First-principles data

compound & space group & case & functional & result & experimental value \\
\hline
TiNbNi$_{2}$Zn$_{2}$ & P-3m1 & ε_[1-100] = -1%, uniaxial & rMS-RPBEl & DOS near E$_{F}$ (about ±0.2 eV) 0.429 states/eV per atom & - \\
AgZn$_{3}$ & I4/mmm & - & hybrid DFT (HSE06) & calculated energy band gap 0.00 eV & Ag0.25Zn0.75 (alloy, P63/mmc): band gap 0 eV (a metal, no gap) \\